Computed values

[r2SCAN] Ba3HfTi2O9 (space group Amm2, No. 38): formation energy = -3.55 eV/atom
[HSE06] Cd8S4SeTe3 (space group Cm, No. 8): formation energy = -0.67 eV/atom
[r2SCAN] BaAu3Si (space group I4mm, No. 107): formation energy = -0.59 eV/atom
[rVV10] MgSnO2 (space group Pmm2), sheet, 1 layer: formation energy = -1.86 eV/atom
[PBEsol] Ba2CaS3 (space group Immm, No. 71): formation energy = -2.10 eV/atom
[HSE06] MgRh2In (space group Fm-3m, No. 225) (remark: doubtful: it includes the strain energy of another functional's geometry): formation energy = -0.76 eV/atom
[r2SCAN] yttrium monoxide (space group R-3m, No. 166): formation energy = -3.16 eV/atom
[HSE06] Na4MgSi2Se6 (space group C2, No. 5): formation energy = -1.08 eV/atom
[AM05] FePdAl2 (space group P4/mmm, No. 123) (remark: doubtful: it includes the strain energy of another functional's geometry): formation energy = -0.65 eV/atom
[PET-OMat-S+D3(BJ) (machine-learned potential)] BeZnMg6S8 (space group Amm2): formation energy = -1.35 eV/atom
[optB86b-vdW] Pd5Te (space group C2/m, No. 12) (remark: doubtful: it includes the strain energy of another functional's geometry): formation energy = -0.19 eV/atom
[HSE06] NbMoO4 (space group I-4m2) (remark: doubtful: it includes the strain energy of another functional's geometry): formation energy = -2.13 eV/atom